{"formula": "clean GaAs(110) surface", "case": "F atom (bonded to C; F-C 1.37 Å; one of 4 alike) of intact adsorbed hexafluorobutadiene, adsorbed at an areal density of 0.74/nm²", "xc": "r2SCAN+rVV10", "z coordinate relative to the highest non-hydrogen atom of the slab without adsorbate [Å]": 1.5}
{"formula": "(OH + H)/Si0.5Ge0.5(100) (Si–OH and Ge–H on each dimer, alternate sides of the row)", "case": "Xe atom (no bond to the surface) of reacted XeF2 (split into Xe (with no bond to the surface), F (on Ge) and F (on Si)), adsorbed at an areal density of 0.82/nm²", "xc": "r2SCAN+rVV10", "remark": "one random arrangement of the alloy; other products may be lower", "z coordinate relative to the highest non-hydrogen atom of the slab without adsorbate [Å]": 2.3}
{"formula": "bare, unpassivated (101) surface of the anatase polymorph of TiO2", "case": "F atom (bonded to Ti of the surface; F-surface Ti 1.95 Å) of reacted NF3 (split into NO (with O from the slab, with no bond to the surface) and 3 × F (on Ti)), adsorbed at an areal density of 0.86/nm²", "xc": "r2SCAN+rVV10", "remark": "other products may be lower", "z coordinate relative to the highest non-hydrogen atom of the slab without adsorbate [Å]": 1.2}
{"formula": "monoclinic HfO2(-111) fluorinated to 18.3 F atoms/nm²", "case": "N atom (bonded to 2 C and Ta, and to Hf of the surface; N-C 1.49 Å, N-Ta 2.08 Å, N-surface Hf 2.36 Å) of intact adsorbed Ta(NMe2)5, adsorbed at an areal density of 0.76/nm²", "xc": "r2SCAN+rVV10", "remark": "the surface is metastable, as it has a lower form; a bond of the surface opens", "z coordinate relative to the highest non-hydrogen atom of the slab without adsorbate [Å]": 2.0}
{"formula": "bare Ir(111)", "case": "Cl atom (bonded to W; Cl-W 2.35 Å) of intact adsorbed WCl6, coverage 0.98 per nm²", "xc": "r2SCAN+rVV10", "remark": "at best metastable, as a reacted form is lower", "z coordinate relative to the highest non-hydrogen atom of the slab without adsorbate [Å]": 4.8}
{"formula": "clean MgO(100) surface", "case": "F atom (bonded to C; F-C 1.37 Å; one of 3 alike) of intact adsorbed hexafluoroacetylacetone (enol), adsorbed at an areal density of 0.71/nm²", "xc": "r2SCAN+rVV10", "remark": "at best metastable, as a reacted form is lower; a bond of the surface opens", "z coordinate relative to the highest non-hydrogen atom of the slab without adsorbate [Å]": 2.5}
{"formula": "hydroxylated α-Al2O3 (0001) facet with bridge-bonded OH at a surface concentration of 15.3/nm²", "case": "C atom (in a molecule with no bond to the surface; bonded to N and 2 C; C-N 1.37 Å, C-C 1.40 to 1.41 Å) of intact adsorbed benzotriazole, adsorbed at an areal density of 0.73/nm²", "xc": "r2SCAN+rVV10", "z coordinate relative to the highest non-hydrogen atom of the slab without adsorbate [Å]": 3.1}
{"formula": "clean monoclinic ZrO2(-111) slab", "case": "F atom (bonded to Si, and to Zr of the surface; F-Si 1.67 Å, F-surface Zr 2.35 Å) of intact adsorbed SiF4, adsorbed at an areal density of 0.75/nm²", "xc": "r2SCAN+rVV10", "remark": "at best metastable, as a reacted form is lower", "z coordinate relative to the highest non-hydrogen atom of the slab without adsorbate [Å]": 0.9}
{"formula": "bare (0001)-oriented β-Si3N4 surface", "case": "N atom (in C10H29N5Ta; bonded to 2 C and Ta, and to Si of the surface; N-C 1.48 to 1.49 Å, N-Ta 2.58 Å, N-surface Si 1.80 Å) of reacted Ta(NMe2)5 (split into C8H23N4Ta (on N and Si), H (on N) and C2H6N (on Si)), adsorbed at an areal density of 0.67/nm²", "xc": "r2SCAN+rVV10", "remark": "the surface is metastable, as it has a lower form; other products may be lower", "z coordinate relative to the highest non-hydrogen atom of the slab without adsorbate [Å]": 1.5}
{"formula": "hydroxylated wurtzite ZnO(0001), with 5.6 bridging OH per nm²", "case": "N atom (in C8H24N4Ta; bonded to 2 C and Ta; N-C 1.45 Å, N-Ta 2.03 Å) of the adsorbed product of the step O-H* + Ta(NMe2)5 → O-Ta(NMe2)4* + HNMe2, coverage 0.92 per nm²", "xc": "r2SCAN+rVV10", "remark": "the slab has an unscreened polarization field; the product may have lower forms", "z coordinate relative to the highest non-hydrogen atom of the slab without adsorbate [Å]": 3.2}
{"formula": "Ru(0001)-(2×2) with 0.25 ML of O in hcp sites", "case": "Cl atom (in Cl3Si; bonded to Si; Cl-Si 2.05 Å) of the adsorbed product of the step Si2Cl6 → SiCl3* + SiCl3* (SiCl3 = trichlorosilyl), adsorbed at an areal density of 0.99/nm²", "xc": "r2SCAN+rVV10", "remark": "the product may have lower forms", "z coordinate relative to the highest non-hydrogen atom of the slab without adsorbate [Å]": 2.7}